Calculated properties

- [LaCl₂(OH)(H₂O)₄] in aqueous solution, pentagonal bipyramidal, singlet: B3LYP-D4/C-PCM with 12 explicit outer waters average La–Cl bond length 3.045 angstrom, average La–OH bond length 2.355 angstrom, mean La–O(water) bond distance 2.629 angstrom, number of solute–H···OH₂ hydrogen bonds to the outer waters 7, hydrogen-bond number NHB (donor: outer waters, acceptor: solute) 8